Compound & Space group & System & Method & Remark & Result & experimental value \\
\hline
TaSiC₂(101̄0) & P6₃mc & 8.3 Å film & GGA-PBEsol & doubtful & density of states within about 0.2 eV of the Fermi level 0.190 states/eV per atom & - \\
Sn₃CGe₂ & P3m1 & - & GGA-PBEsol & doubtful & density of states within about 0.2 eV of the Fermi level 0.120 states/eV per atom & - \\
GeSi₂N₄(010) & P2₁/m & 6.0 Å film & HSE06@PBE & - & ionization energy 7.0 eV & - \\
Au₆Ag & C2/m & - & PET-OMAD-S (machine-learned potential) & without LO-TO splitting & highest zone-center phonon frequency 144 cm-1 & - \\
Zn₅S₂Se₂Te(100) & I4̄m2 & 8.1 Å film & GGA-PBE & - & calculated band gap 1.5 eV & - \\
MgZnO₂ & R3m & neutral O monovacancy (VO) (next to 3 Mg and 1 Zn), 28-atom cell & HSE06@PBE & - & calculated widest gap near the Fermi level 2.836 eV; calculated gap between filled and empty levels 2.836 eV & Mg0.5Zn0.5O (alloy): band gap 4.5 eV (film, metastable solid solution) \\
AuIn₂Sn₂(001) & C2/m & 6.4 Å film & GGA-PBE & - & surface energy 0.3 J/m2 & - \\
LuLaPt2Bi2 & R3m & neutral Bi vacancy (10-fold site), 24-atom cell, from the pure elements & r2SCAN+rVV10 & doubtful: it includes the strain energy of another functional's geometry & formation energy 3.2 eV & - \\